We ran RPBE//rev-vdW-DF2 on the reaction Ru(cymene)(tmm)* → Ru(cyclo[C(CH(CH3)2)CHCHC(CH2)CHCH])(tmm)* + H* on Ru(0001) precovered with 7.5 NH per nm² (1.59 nm² cell, cymene: p-cymene, tmm: trimethylenemethane) (remark: the layer has a lower arrangement that the search missed; the reactant is unbound in this method, so this means little) and found that its E$_{a}$ from the adsorbed reactant is 2.54 eV.
We ran hybrid DFT (HSE06) on the complex formed by substitutional sodium on the strontium site and substitutional scandium on the titanium site in tetragonal STO (charge -1, spin 1/2, about C1 symmetry, nucleus: O with 2 Ti at 1.90 to 2.08 Å and 2 Sr at 2.64 to 2.67 Å, 2.6 Å from the atom with the most spin) (remark: this charge is never the stable one; some of the distortion may be the host's own) and found that its atomic p spin population ρ$_{p}$ (PAW sphere) is 0.099 electrons.
When the breaking of the Ti-O bond in a cluster model of TiO$_{2}$, Ti(OH)$_{3}$-OTi(OH)$_{3}$, by HF with H$_{3}$O⁺ participation in the aqueous phase (3 additional explicit water molecules, 1 M preassociated etchant, incoming ligand binds to the metal first) is calculated with ωB97M-V/C-PCM//B3LYP-D4 (remark: this method missed its lab check; the change with temperature is unreliable; rough, as its top isn't a saddle; the metal has fewer neighbors than in many solids, so may react far more easily than its film; the metal may hold too few waters; ωB97M-V's barriers on metals are below measured ones; forms with a further bridge, which can be much lower, were left out), the log10(k$_{Eyring}$/s⁻¹) per bond at 80 °C with 1 mol/L pre-associated etchant is 0.7.
When O_i at the Ga core of the perfect 60° dislocation in cubic GaAs (gallium(III) arsenide) in #216 (Burgers vector 1/2⟨110⟩, line along ⟨110⟩, glide plane (111), core structure: glide set, with a 5/7 ring and a single period, one defect per 16.0 Å of line) is calculated with DFT (r2SCAN), the shortest bond length of O at the dislocation core in the 0 charge state is 1.83 Å, the Löwdin atomic charge of O at the dislocation core (defect charge state 0) is -0.69 e, the separation between the most favourable binding site and the centre of the dislocation core in charge state 0 is 0.8 Å and the excess Voronoi volume of its most stable site in the clean dislocation core, for charge state 0 is 4.9 %.
We ran hybrid DFT (HSE06) on indium hopping between interstitial positions in theta-aluminum oxide (path: the lowest for long-range travel along one line, charge +1) (remark: not checked against measurements) and found that its migration energy ΔE$_{m}$ is 1.05 eV.
When HCHO* → HCO* + H* on the Al-terminated D0₂₃ ZrAl$_{3}$(110) surface is calculated with RPBE//rev-vdW-DF2 (remark: not checked against measurements), the Δ$_{r}$E for separately adsorbed species is 0.65 eV.
When the band of the twist of NH2 bonded to Hf and Si (mixed with the rock of NH2 bonded to Hf and Si; the lower in wavenumber of 2 such; one mode per cell) at the reacting site after the step N-H* + N-HfCl3* → (N)2HfCl2* + HCl (earlier: HfCl4 binds at N-H and loses Cl as HCl) on β-Si3N4(0001) with 6.0 NH2 and 6.0 NH per nm² (1.5 nm² cell) is calculated with DFT (PBEsol) (remark: not checked against measurements; another conformer than in r2SCAN+rVV10; the product may have lower forms; rough, from few k-points), the in-plane infrared intensity I$_{x}$ + I$_{y}$ per cell is 11 km/mol.
When polar orthorhombic ZrO$_{2}$ (space group Pca2_1) with 3.12% of the cations replaced by Si and 3.12% by Ce (fully relaxed (zero stress), one Zr$_{30}$SiCeO$_{64}$ SQS realization, single ferroelectric domain, Voigt axes 1 ∥ long lattice vector and 3 ∥ P counted from fluorite) is calculated with DFT (LDA) (remark: not checked against measurements; uncertain, as one strain is very soft), the piezoelectric charge constant d33 is -3.9 pm/V, the piezoelectric charge constant d31 is -1.0 pm/V, the piezoelectric charge constant d32 is -3.1 pm/V, the piezoelectric charge constant d15 is -2.3 pm/V and the piezoelectric charge constant d24 is 11.5 pm/V.
We ran ωB97M-V/SMD//B3LYP-D4 on the oxidative attack of H$_{2}$O$_{2}$ on the Si–Si bond of SiH$_{2}$(SiH$_{3}$)–SiH$_{3}$ (a cluster representing silicon) in water (multistep oxidation, 1 extra explicit water, 1 M etchant) (remark: this method missed its lab check) and found that its Gibbs energy change ΔG for forming the prereaction complex from the separated reactants at 25 °C is 26.7 kJ mol⁻¹, its G$_{rel}$ of the 1st TS (forming Si–O bond, 25 °C, zero at separated reactants) is 136.6 kJ mol⁻¹, its ΔG of the pre-cleavage intermediate measured from the separated reactants at 25 °C is 132.0 kJ mol⁻¹, its ΔG(isolated reactants → TS2) at 25 °C (Si-O forms while Si-Si and O-O break in TS2) is 137.1 kJ mol⁻¹ and its Gibbs free energy of the product complex relative to the separated reactants at 25 °C is -465.6 kJ mol⁻¹.
When the reaction La-O + H2O → La-OH + H-O of one molecule with one La-O bond in La$_{2}$O$_{3}$ in the amorphous state (for one 2.34 Å La–O linkage taken as typical, its attacked La having 7 bonds to O and its outgoing O bridging 4 La at 96°, 102° and 102° to the linkage) is calculated with r2SCAN on r2SCAN+rVV10 geometries (remark: barely checked against measurements; a learned potential made the glass; other bonds change too; probably about 0.2 eV too low, to judge by coupled cluster on molecules; the search is unsure in glasses with a metal; the attacked bond doesn't fully break), the transition-state energy relative to the gas-phase molecule and pristine glass is 0.45 eV.
When hydrogen interstitial (H_i) in a-In-Si-Zn-O with In:Si:Zn = 3:1:2 is calculated with DFT (r2SCAN) (remark: a learned potential made the glass; not checked against measurements; the RPA puts such levels lower in energy), the standard deviation σ of the site-resolved (+1/-1) charge-state transition levels (hydride centers only at charge -1) is 0.28 eV.
When the reaction O-H* + AlEt3 → O-AlEt2* + C2H6 (first ligand exchange) on OH-functionalized amorphous InGaZnO$_{4}$ (6.9 groups/nm²) (1.16 nm² surface cell) is calculated with RPBE//r2SCAN+rVV10 (remark: not checked against measurements; one patch of a glass that a learned potential made), the ΔE$_{ads}$ of the pre-reaction complex (negative when bound) is -0.33 eV, the overall reaction energy ΔE (isolated reactants → isolated products) is -2.31 eV, the energy of the adsorbed products relative to the separated reactants, prior to desorption is -2.06 eV and the desorption energy of the gas-phase product is -0.24 eV.